First-principles data

Crystal, Functional, Remark, Bond cleavage energy at 0 K [eV]
Ru(CO)4 + Cl channel of gas-phase RuCl(CO)4 dissociation, B2GP-PLYP-D3(BJ)//ωB97X-D3(BJ), not checked against measurements, 2.60
gas-phase dissociation Se(OMe)2 → Se(OMe) + OCH3, ωB97M-V//ωB97X-D3(BJ), not checked against measurements, 2.36
GeH2 + Br channel of gas-phase GeH2Br dissociation, PBE0-D3(BJ)//ωB97X-D3(BJ), not checked against measurements, 2.61
the gas-phase dissociation Ta(vinyl)Cl4 → Ta(vinyl)Cl3 + Cl, B2GP-PLYP-D3(BJ)//ωB97X-D3(BJ), not checked against measurements, 3.88
gas-phase dissociation GaMe2Br → GaMe2 + Br, r2SCAN-D4//ωB97X-D3(BJ), not checked against measurements, 4.13
gas-phase dissociation MoO2Cl2(NHMe2) → MoO2Cl(NHMe2) + Cl, PBE0-D3(BJ)//ωB97X-D3(BJ), not checked against measurements, 3.34
WOCl + Cl channel of gas-phase WOCl2 dissociation, ωB97M-V//ωB97X-D3(BJ), not checked against measurements; a ground state's spin is unsure, 4.68
gas-phase dissociation NiCl2(SMe2) → NiCl(SMe2) + Cl, PBE0-D3(BJ)//ωB97X-D3(BJ), not checked against measurements, 3.25